Computed values

compound  space group  method  result
titanium(III) sulfide (Ti2S3)  C2/c  r²SCAN  electrons per atom (filled shells, Ti 3d) 2.8; band centre from the Fermi level (filled shells, Ti 3d) -3.08 eV; electrons per atom (filled shells, S 3p) 4.6; band centre from the Fermi level (filled shells, S 3p) -4.13 eV
WCo3Ni4  I4/mmm  r²SCAN  resistivity times mean free path along worst axis 27.6 ×10⁻¹⁶ Ω m²; spin polarisation of current 14 %
La2Ni4IrGe3  P-4m2  r²SCAN  energy of formation -0.58 eV/atom
Sc2TaCo2  Immm  r²SCAN  mean spins within spheres (Co) 0.43 μB
In2(HPO3)3  P63/m  r²SCAN  quadrupole coupling size (H) 0.122 MHz; highest NQR line (H) 0.092 MHz; field gradient Vzz (P) -2.64 ×10²¹ V/m²; field gradient's asymmetry (P) 0.69
Ni4PtCu  Cmmm  r²SCAN  mean Bader charge (Ni) 0.11 e; mean Bader charge (Pt) -0.68 e; mean Bader charge (Cu) 0.24 e
Pd5AlP  P4/mmm  r²SCAN  states at the Fermi level 0.13 per eV per atom
YRuAl  Pbcm  r²SCAN  interband ε2 (3 eV) 12; interband ε2 (5 eV) 6.5